formula  space group  case  theory  remark  conduction-band effective mass [m₀]  experiment
magnesite (MgCO3)  R-3c  +1% biaxial strain in the (0001) plane  TPSS  -  1.18  -
GaAs  -  -  GGA-PBEsol  -  0.02  electron mass = 0.07 m_e (300 K)
rutile SnO2  #136  ε_biax = -2.4% in the (001) plane, all other strains zero  r²SCAN  -  0.23  unstrained SnO2 (P42/mnm): electron mass = 0.3 m_e (density-of-states)
ordered Sc0.5Al0.5N  #160  -  GGA-PBE  -  1.77  -
rock-salt CaSe  -  -  r²SCAN  -  0.40  -
CaCP2  #166  -  GLLB-SC  -  0.89  -
BaMg2Sb2  #164  at a pressure of 1.5 GPa  AM05  -  0.32  -
CaI2  #58  -  GGA-PBE  -  0.68  -
AlSb  F-43m  +2.25% uniaxial strain along [111]  GLLB-SC  doubtful  0.37  unstrained AlSb (F-43m): electron mass = 0.39 m_e (300 K)
delafossite CuGaO2  #166  -  LDA  -  0.47  -
InAlPSb  #156  -  r²SCAN  -  0.11  -
cubic BAs  F-43m  -  GFN1-xTB (tight binding)  -  0.35  -
NaYSe2  #166  -  GGA-PBE  -  0.53  -
AlBP2  #156  -  WC  -  0.28  -
zinc-blende GaP  F-43m  at 2 GPa  PW91  -  0.31  GaP (F-43m): electron mass = 0.25 m_e (n-type, cyclotron mass, B along [100], pulsed-field cyclotron resonance)
InP  -  -0.75% [001] uniaxial strain  GGA-PBEsol  -  0.05  unstrained InP (F-43m): electron mass = 0.078 m_e (298 K)
InGaN2  R-3m  -  r²SCAN  -  0.25  -
zinc-blende CdTe  F-43m  +1.5% biaxial strain in the (001) plane, other dimensions held  LDA  -  0.05  unstrained CdTe (F-43m): electron mass = 0.11 m_e (density-of-states)
ScInAlN3  P3m1  -  GGA-PBE  -  0.54  -
In2AlN3  #164  +2.4% strain along [0001], no Poisson relaxation  GLLB-SC  -  0.15  -
ordered MgTe0.25Se0.75  #8  -  vdW-DF-C09  -  0.19  -
SrAlGeH  #156  +2% equibiaxial strain in (0001)  GGA-PBE  -  0.22  -
Na2HgS2  I4/mmm  -  GGA-PBE  -  0.34  -
BeZn2S3  P3m1  -  GGA-PBEsol  -  0.22  -